Calculated properties

At the HSE06 level, a neutral zinc monovacancy (site 6 of 6) in Zn₆S₃SeTe₂ [#8] (24-atom cell) shows a calculated max. energy gap near E_F of 1.936 eV and a calculated E_LUMO − E_HOMO of 0.000 eV.
At the HSE06 level, ZnBa₂Si₂SO₆ [#1] (middle pair) shows a calculated max. energy gap near E_F of 4.777 eV, a calculated E_LUMO − E_HOMO of 4.777 eV and a pair binding energy (negative = bound) of -0.036 eV.
At the r2SCAN+rVV10 level, ScK₂CsP₂O₈ [#164] shows a calculated max. energy gap near E_F of 4.756 eV and a calculated E_LUMO − E_HOMO of 4.756 eV.
At the WC level, a chlorine dopant on a sulfur site in LiKS [#194] (1 in 8) shows a calculated max. energy gap near E_F of 2.201 eV and a calculated E_LUMO − E_HOMO of 0.000 eV.